Simulation summary

r2SCAN+U run on CoMnF₄ (space group C2/m, monoclinic) finished: magnetic moment per atom = 0.8 μB per atom
DFT-r2SCAN run on Na2MnBi2 (space group Ibam) finished: magnetic moment per atom = 0.6 μB per atom
DFT-PBE run on potassium hexachloropalladate(IV) (space group Fm3̄m, cubic) finished: magnetic moment per atom = 0.0 μB per atom
DFT-r2SCAN run on La₆UO₁₂ (space group R3̄, rhombohedral) finished: magnetic moment per atom = 0.0 μB per atom
DFT-PBE run on Co₂NiSi₆ (space group P3̄m1, trigonal) finished: magnetic moment per atom = 0.0 μB per atom
DFT (LDA) run on AcZn2GeSi (space group I4mm) finished: magnetic moment per atom = 0.0 μB per atom
DFT-r2SCAN run on Mn2Be4As2Te3 (space group I-4m2) finished: magnetic moment per atom = 0.0 μB per atom
DFT-r2SCAN run on NbPtB (space group Pnma) finished: magnetic moment per atom = 0.0 μB per atom
DFT-PBE run on Na₄SnO₃ (space group P1̄, triclinic) finished: magnetic moment per atom = 0.0 μB per atom
DFT-PBE run on EuPtIn (space group Pnma) finished: magnetic moment per atom = 0.0 μB per atom
r2SCAN+rVV10 run on BaGdTh₂As₄ (space group R3̄m, rhombohedral) (remark: the magnetic order is undecided) finished: magnetic moment per atom = 0.0 μB per atom
DFT-r2SCAN run on YCuZn₃Te₅ (space group P3m1, trigonal) finished: magnetic moment per atom = 0.0 μB per atom